Computed values

[r2SCAN-D4/SMD//B3LYP-D4] the aqueous oxidation of the Ge-Si bond of Ge(SiH3)(OH)2-SiH3 (a cluster model of SiGe) by HO2⁻, no further explicit waters, etchant at 1 mol/L, multistep oxidation (remark: this method missed its lab check; with so few waters the separated reactants lie too high, so the etchant seems too reactive; ωB97M-V's barriers for Ge and SiGe are far above those from measured etch rates): Gibbs energy barrier at 25 °C (largest rise from the reactants or any minimum reached first) = 19.2 kJ/mol, log10 of the Eyring rate per bond in s⁻¹ (25 °C, 1 mol/L of etchant) = 9.4
[PBEsol ΔSCF on r2SCAN+rVV10 geometries] amorphous Al2O3 with 7.2 OH per nm², surface Al atom (bonded to 5 O, and to F of the adsorbate; 2.0 Å below the adsorbate-free surface's top heavy atom) beside intact adsorbed CH3F, coverage 0.90 per nm² (remark: its lab check passed, but had no case like this; one small patch, and a learned potential made the glass; the surface is metastable, as it has a lower form; its calibration, in a metal, may not carry over): core-level Al 2p3/2 binding energy (from the vacuum level of the adsorbate-free surface, calibrated to one measured line) = 79.80 eV
[r2SCAN] oxygen interstitial at the asymmetric Σ33 grain boundary (-2 -13 5)/(-3 -3 2) in body-centered cubic molybdenum, 33.6° misorientation, site ranked 3 of 90 by stability with a machine-learned interatomic potential (1 = most stable), 0.72 solute atoms/nm² (remark: not checked against measurements): segregation energy from its most stable site in bulk Mo (negative if bound) = -2.23 eV
[r2SCAN+rVV10] C [P63/mmc], graphitic structure, in shear on (0001) along [2-1-10], other stresses relaxed: volume change (at 1.4% shear strain) = 0.0 %, volume change (at 3.5% shear strain) = 0.1 %, volume change (at 7% shear strain) = 0.2 %, volume change (at 8.8% shear strain) = 0.4 %, volume change (at 10.1% shear strain) = 0.5 %, volume change (at 10.5% shear strain) = 0.5 %
[r2SCAN] Sr-substituted polar orthorhombic HfO2 with Sr on 3.12% of cation sites and 1.56% of the O sites vacant to compensate it, (111)-oriented film at 0% epitaxial strain, biaxial, one Hf31SrO63 special quasirandom structure, uniform switching in which polar layers become spacers and vice versa (remark: not checked against measurements; another path to the same state is lower): switching barrier = 69.7 meV per formula unit
[HSE06] 4H-SiC [P6_3mc], pair made of a vacancy on the carbon sublattice and substitutional chlorine on the carbon site, lowest-energy structure taken separately for each charge (remark: not checked against measurements): change in formation energy at a hydrostatic volume change of -1.5% (charge +3, Fermi level at the valence band top) = 190 meV, change in formation energy at a hydrostatic volume change of +1.5% (charge +3, Fermi level at the valence band top) = -198 meV, change in formation energy at -2% biaxial strain in the (001) plane (charge +3, Fermi level at the valence band top) = 232 meV, change in formation energy at +2% biaxial strain in the (001) plane (charge +3, Fermi level at the valence band top) = 39 meV, change in formation energy at -1% strain under uniaxial stress along [100] in the most favourable orientation (charge +3, Fermi level at the valence band top) = 197 meV, change in formation energy at +1% strain under uniaxial stress along [100] in the most favourable orientation (charge +3, Fermi level at the valence band top) = 47 meV
[r2SCAN molecular dynamics] Si [Fd-3m], primary knock-on silicon atom, 144-atom simulation box at 0 K, one trajectory at recoil energy 18.8 eV, 4 bonded Si neighbours, knock-on along [-0.49 -1 -0.87] at 56° to the direction towards one of them, Si atom 3.6 Å forward along the recoil axis and 1.4 Å off it: distance of the struck atom from its site (at 3.99 fs) = 0.45 Å, distance of the struck atom from its site (at 5 fs) = 0.56 Å, distance of the struck atom from its site (at 8.14 fs) = 0.90 Å, distance of the struck atom from its site (at 11.4 fs) = 1.23 Å, distance of the struck atom from its site (at 17.07 fs) = 1.79 Å, distance of the struck atom from its site (at 24.42 fs) = 2.45 Å
[r2SCAN with semicore states] amorphous In-Ga oxide (In:Ga = 2:1), Ga atom (bonded to 6 O at 1.91 to 2.12 Å), defect-free, quenched sample 2 (remark: such values missed their lab check; a learned potential made the glass; the sign means little, as η is near 1): quadrupole coupling C_Q of ⁷¹Ga = 18.8 MHz
[r2SCAN-D4//ωB97X-D3(BJ)] negative-ion formation pathway Fe(OH) + e⁻ → OH⁻ + Fe in the gas phase (remark: not checked against measurements; a ground state's spin is unsure): thermochemical threshold energy at 0 K = 2.13 eV
[r2SCAN+rVV10] Pmn21-HfO2 (polar orthorhombic) as a freestanding (110) slab 3 cation layers thick, Miller indices referred to a 3.4 × 5.1 × 3.8 Å cell, clean surface (remark: not checked against measurements): mean cation Bader charge in cation layer 1 (counted from the surface, mean of both faces) = 2.64 e, mean cation Bader charge in cation layer 2 (counted from the surface, mean of both faces) = 2.66 e
[PBEsol ΔSCF on HSE06 geometries] SiO2 on Si(001) under 1.5% biaxial tension, Si atom (bonded to 3 O at 1.64 to 1.65 Å and 1 Si at 2.43 Å; 1.3 Å into the amorphous SiO2 from the interface) in a stack (remark: atoms' shifts narrowly missed their lab check; one small model of the interface; the frozen core made Si's shifts 12% too large in test molecules; includes this model's interface dipole): core-level Si 2p binding-energy shift (relative to the mean line inside the Si) = 2.85 eV, initial-state part of the Si 2p shift (relative to the mean line inside the Si) = 1.65 eV, final-state (screening) part of the Si 2p shift (relative to the mean line inside the Si) = 1.20 eV
[r2SCAN] InGaZnO4 (R3m) with Lu on 25% of the Zn sites (3.1×10²¹ cm⁻³), crystal with Ga and Zn in separate layers, periodic array of neutral dopants, at the undoped r2SCAN lattice, no spin-orbit coupling (remark: not checked against measurements): band velocity relative to the undoped band's (corrected for the array's band folding, at the Fermi surface) = 1, spectral weight kept by the unfolded band (at the Fermi surface) = 97 %, share of the band on Lu (at the Fermi surface) = 2.0 %, share of the band on the replaced atom before doping (at the Fermi surface) = 1.9 %
[r2SCAN] GaN, substitutional cobalt on the gallium site: Bader charge of the Co atom (defect charge +2) = 1.31 e, Bader charge of the Co atom (defect charge 0) = 1.35 e, Bader charge of the Co atom (defect charge -1) = 1.11 e
[optB88-vdW//rev-vdW-DF2] dissociation of adsorbed CH2CO into adsorbed CH2C and O on Ni(111) (remark: the same calculation in rev-vdW-DF2 missed its lab check): activation barrier from the adsorbed reactant = 1.00 eV, energy of the transition state relative to the gas-phase reactant = -0.33 eV
[optB88-vdW//r2SCAN+rVV10] amorphous SiO2 surface with an OH density of 4.1 nm⁻², reaction [C2H3O2]* + Ru(EtCp)(dmpd) → dmpd* + [C2H3O2]Ru(EtCp)* (Ru(EtCp)(dmpd) = (2,4-dimethylpentadienyl)(ethylcyclopentadienyl)ruthenium) at a full inhibitor layer of acetic acid (bound by AcOH + OH* → C2H3O2* + H2O; 3.4 per nm²), simulation cell cross-section 1.45 nm² (remark: not checked against measurements; a higher saddle may lie on the way; crowded by its periodic images; from a constrained structure, not a true saddle; one patch of a glass that a learned potential made; the slab has a lower form): activation barrier (from the adsorbed state) = 2.94 eV
[HSE06] Mo on Al's site in a stack of amorphous Al2O3 between Mo(110) electrodes, interface 1, a-Al2O3 side, 9.0 Å from the electrode's surface plane, site bonded to 4 O, 8.9×10¹³ /cm² (remark: one site in one model; another charge is nearly as low): charge state at the electrode's Fermi level = 1 e, number of Bader electrons that the electrode gains from the defect = 0.33, length of the Mo atom's shortest bond, to O = 1.81 Å, Bader charge of the Mo atom = 2.27 e